Within ωB97M-V/SMD//B3LYP-D4, the Si(NHSiH3)2(NH2)-NHSiH3 cluster model of silicon nitride at the fourth transition state of its aqueous Si-N bond cleavage by HF (3 further explicit waters, etchant at 1 mol/L, associative path; at this point: Si-N breaks) is found to have a Si-N WBO (bond to leaving group) of 0.17, a q_IAO(central Si) of 1.80 e and an IAO charge on the leaving N of -0.98 e.